{"compound": "Mn7C", "space_group": "Cmcm", "method": "r2SCAN", "theoretical density [g cm⁻³]": 6.23, "formation energy with respect to competing phases [meV per atom]": 27, "energy of cohesion [eV/atom]": 3.80, "DOS(EF) [per eV per atom]": 0.49}
{"compound": "sigma-Ni2P2O7", "method": "r2SCAN+U", "theoretical density [g cm⁻³]": 4.23, "formation energy with respect to competing phases [meV per atom]": -14, "experimental value": "Ni2P2O7 (β, C2/m): density 4.1698 g/cm³ (single crystal, 853 K, X-ray density, high-temperature Weissenberg X-ray)"}